First-principles data

Compound  System  Method  Remark  BE(Sn 3d5/2) relative to the Fermi edge with single-line experimental calibration [eV]
clean Ir(111)  Sn atom (in C6H18N3Sn; bonded to 3 N, and to Ir of the surface) of reacted Sn(NMe2)4 (split into C6H18N3Sn (on Ir) and C2H6N (on Ir)), surface coverage 0.98 nm⁻²  RPBE ΔSCF on r²SCAN+rVV10 geometries  its lab check passed, but had no case like this; its calibration, in a metal, may not carry over; other products may be lower  485.69